With rev-vdW-DF2//r²SCAN+rVV10, we obtain for the reaction Si-H* + SiH3(NSi2H6) → Si-SiH3* + disilazane (ligand exchange on a hydrogen-ended surface) on Si(100)-(2×1), with one H on each dimer atom (1.18 nm² cell) (remark: not checked against measurements) an initial-state adsorption energy ΔE_ads (negative if energetically favourable) of -0.49 eV, a reaction energy after byproduct desorption, relative to the separated reactants of 0.17 eV, a reaction energy ΔEr before product desorption, referenced to the separated reactants of -0.13 eV and an E_des of the gas-phase product of 0.30 eV.
Calculations on the reaction O-H* + Ti(OiPr)4 → O-Ti(OiPr)3* + iPrOH (first ligand exchange) on amorphous HfO2 with 6.7 OH groups per square nanometer (in-plane supercell area 1.19 nm²) with rev-vdW-DF2//r²SCAN+rVV10 (remark: not checked against measurements; one patch of a glass that a learned potential made) yield a binding energy before reaction (negative if bound) of -2.10 eV, a net reaction energy including product desorption, from separated reactants to separated products of -0.88 eV, a best-site reaction energy including product desorption, from separated reactants to separated products (best of the sites found) of -1.35 eV, an energy of the adsorbed products relative to the separated reactants, before desorption of -1.92 eV and a desorption energy of the gas-phase product of 1.04 eV.
With r²SCAN+rVV10, we obtain for the reaction C2H2(g) → C2H2* (addition to dangling bonds; one C atom bonds to each site) at two neighbouring atoms of a step's edge (bare Si and bare Si) on otherwise H-terminated 4H-SiC(000-1) with bilayer steps (in-plane supercell area 2.62 nm²) (remark: not checked against measurements; a structure isn't fully relaxed; its electronic state is in doubt) a binding energy before reaction (negative if bound) of -0.17 eV and a reaction energy relative to the separated reactants of -4.04 eV.
Calculations on the reaction Ge2H6(g) → GeH3* + GeH3* (dissociative adsorption; GeH3 goes to the Si atom and GeH3 to the As atom) at the two atoms of one dimer (bare Si and bare As) on otherwise H-saturated Si(001)(2×1) (in-plane supercell area 2.36 nm²) with HSE06-D3(BJ)//r²SCAN+rVV10 with a ωB97M-V cluster correction (remark: not checked against measurements) yield a binding energy before reaction (negative if bound) of -0.57 eV.